Simulation summary

Compound	System	Theory	Remark	Result
gaseous SnBr3⁻	singlet, anion of: tin tribromide	ωB97X-D3(BJ)	-	Sn-Br distance (center to ligand) 2.599 Å; smallest Br-Sn-Br angle 96 degrees; largest Br-Sn-Br angle 97 degrees
gaseous SnBr3	-	PBE0-D3(BJ)	-	Sn-Br distance (centre to ligand) 2.489 Å; intrinsic atomic orbital charge on the central Sn 0.79 e; Bader charge on the central Sn 1.36 e
gaseous SnBr2I	name: dibromoiodotin	ωB97X-D3(BJ)	-	Sn-Br distance (center to ligand) 2.464 Å; Sn-I distance 2.644 Å; Br-Sn-Br angle 106 degrees; Br-Sn-I angle 109 degrees
gaseous SnBr	-	PBE0-D3(BJ)	spin-orbit coupling is treated only roughly	Sn-Br distance (centre to ligand) 2.514 Å; intrinsic atomic orbital charge on the central Sn 0.32 e; Bader charge on the central Sn 0.56 e